PBEsol + transition-state theory with r2SCAN vibrations run on AuAl in P21/m, #11, stoichiometric crystal, cell with β = 92° (remark: the same calculation in r2SCAN missed its lab check on diffusion in compounds; a lower path may exist) finished: Arrhenius activation energy at 300 °C of the net-transport (not tracer) diffusivity of Au (across (001)) = 2.25 eV, log10 of the net-transport (not tracer) diffusivity of Au in cm²/s at 100 °C (across (001)) = -31.0, log10 of the net-transport (not tracer) diffusivity of Au in cm²/s at 300 °C (across (001)) = -20.4, log10 of the net-transport (not tracer) diffusivity of Au in cm²/s at 400 °C (across (001)) = -17.5
PBEsol + transition-state theory with r2SCAN vibrations run on AuAl2 in Fm-3m, #225, stoichiometric crystal (remark: the same calculation in r2SCAN missed its lab check on diffusion in compounds; a lower path may exist) finished: E_a of the net-transport (non-tracer) diffusivity of Au at 300 °C = 2.62 eV, log10 of the mass-transport (non-tracer) diffusion coefficient of Au in cm²/s at 100 °C = -36.7, log10 of the mass-transport (non-tracer) diffusion coefficient of Au in cm²/s at 300 °C = -24.3, log10 of the mass-transport (non-tracer) diffusion coefficient of Au in cm²/s at 400 °C = -20.9